Simulation summary

Formula  Symmetry  Case  Functional  Remark  Result  experiment
ordered Ta0.75Nb0.25Si  #47  -  revTPSS  -  DOS near E_F (about ±0.2 eV) 0.581 states/eV per atom  -
Cu1 H2 In1 O2  #5  at the lattice parameters of NaCuH2O2  GGA-PBEsol  -  DOS near E_F (about ±0.2 eV) 0.041 states/eV per atom  -
YSnGe  Cmcm  on the lattice of YAlGe  GGA-PBE  -  DOS near E_F (about ±0.2 eV) 0.404 states/eV per atom  -
ordered PdNiGe0.5Si1.5  #6  +3% isotropic strain within the (001) plane  WC  -  DOS near E_F (about ±0.2 eV) 0.273 states/eV per atom; strain-induced change in total energy 14.74 meV atom⁻¹; average of the two in-plane principal stresses (tension taken as positive) 5.726 GPa  -
Cd3B2Ge3C2  P-6m2  at 3 GPa  r²SCAN  -  DOS near E_F (about ±0.2 eV) 0.311 states/eV per atom  -
Co3 Ni3 Ru2  #115  -  GGA-PBE  -  DOS near E_F (about ±0.2 eV) 1.506 states/eV per atom; spin polarization P close to the Fermi level -8.47 %; maximum local spin moment 1.457 μB  -
InGa  I-4m2  on the lattice of PbGa  GGA-PBE  -  DOS near E_F (about ±0.2 eV) 0.560 states/eV per atom; average Fermi velocity 11.75 10⁵ m/s  -
D022 TiAl3  -  -  PBE+SOC  -  DOS near E_F (about ±0.2 eV) 0.432 states/eV per atom; average Fermi velocity 4.721 10⁵ m/s  -
ordered GaP0.5Sb0.5  #123  at the lattice parameters of In2PSb  WC  -  DOS near E_F (about ±0.2 eV) 0.674 states/eV per atom  -
Al1 Ru2 Ti1  #123  [001] axis strained uniaxially by +2%  GGA-PBE  -  DOS near E_F (about ±0.2 eV) 0.635 states/eV per atom; average Fermi velocity 3.793 10⁵ m/s; strain-induced change in total energy 4.998 meV atom⁻¹; tension-positive uniaxial stress 5.582 GPa  -
FePd  R-3m  -3% biaxial strain in the (0001) plane, other dimensions held  LDA  -  DOS near E_F (about ±0.2 eV) 0.794 states/eV per atom; average Fermi velocity 4.197 10⁵ m/s; spin polarization P close to the Fermi level -46.88 %; maximum local spin moment 2.668 μB  unstrained FePd (CuAu type, P4/mmm): ordered moment = 2.9 μB (for Fe, ordered state)
gray tin (Sn)  -  under 1.5 GPa  optB88-vdW  -  DOS near E_F (about ±0.2 eV) 0.071 states/eV per atom  -
InN  P-6m2  -  LDA  -  DOS near E_F (about ±0.2 eV) 0.162 states/eV per atom; average Fermi velocity 4.122 10⁵ m/s; total energy per atom referenced to the wurtzite (B4) structure 556.1 meV atom⁻¹  -
fcc In  -  -  r²SCAN  -  DOS near E_F (about ±0.2 eV) 0.444 states/eV per atom; elastic stiffness coefficient c11 41.40 GPa; elastic stiffness coefficient c12 41.83 GPa; elastic stiffness coefficient c44 7.03 GPa  -
alpha-NiS  -  -2.4% isotropic strain within the (0001) plane  LDA  -  DOS near E_F (about ±0.2 eV) 0.578 states/eV per atom; average Fermi velocity 3.590 10⁵ m/s; strain-induced change in total energy 11.60 meV atom⁻¹; average of the two in-plane principal stresses (tension taken as positive) -6.147 GPa  -
Ag3 Pt1  #65  -  revPBE  -  DOS near E_F (about ±0.2 eV) 0.332 states/eV per atom; average Fermi velocity 8.045 10⁵ m/s  -
Co1 Fe2 Rh1  #225  -  GGA-PBE  -  DOS near E_F (about ±0.2 eV) 0.890 states/eV per atom; average Fermi velocity 2.995 10⁵ m/s; spin polarization P close to the Fermi level -69.84 %; maximum local spin moment 2.970 μB  -
Lu1 Pr1 Sn6  #123  +0.8% isotropic strain within the (001) plane  GGA-PBE  -  DOS near E_F (about ±0.2 eV) 0.938 states/eV per atom; spin polarization P close to the Fermi level 44.91 %; maximum local spin moment 2.105 μB; strain-induced change in total energy 0.292 meV atom⁻¹; average of the two in-plane principal stresses (tension taken as positive) 0.401 GPa  -
MAX-phase Nb2CGa  -  -  LAK  -  DOS near E_F (about ±0.2 eV) 0.409 states/eV per atom  -
Cu1 W1  #129  -  LDA  -  DOS near E_F (about ±0.2 eV) 0.538 states/eV per atom; average Fermi velocity 4.285 10⁵ m/s  -
SrHg2SnO5  P3m1  -  LAK  doubtful  DOS near E_F (about ±0.2 eV) 0.033 states/eV per atom  -
cubic perovskite SrNbO3  #221  -  WC  -  DOS near E_F (about ±0.2 eV) 0.246 states/eV per atom  -
NbWS4  P-6m2  -  vdW-DF-cx  -  DOS near E_F (about ±0.2 eV) 0.421 states/eV per atom  -
Cd1 S1  #187  -  LDA  doubtful  DOS near E_F (about ±0.2 eV) 0.204 states/eV per atom  -